compound, space group, case, theory, remark, minimum optical phonon frequency ω_min at the Γ point (imaginary modes negative) [cm⁻¹]
Ge4MnS5, I4, -, DFT (PBEsol), not the ground state, 56.78
C2H2N6O4, P2_1/c, -, HSE06+D3(BJ), -, 33.70
AlZnZr2, Pmmm, -, HSE06 hybrid DFT, -, 119.4
GeSeTe, -, sheet, SOGGA, -, 78.05
BGa2In3P6, P3m1, -, GFN1-xTB (tight binding), -, 26.70
Cu3Ni3V2, Pmmm, -, PET-OMat-S (machine-learned potential), -, 71.72
Ag3Al3Co2, P4/mmm, -, r2SCAN meta-GGA, doubtful, 68.93
F4Sn, C2/c, under 4 GPa pressure, HSE06+D3, -, 124.5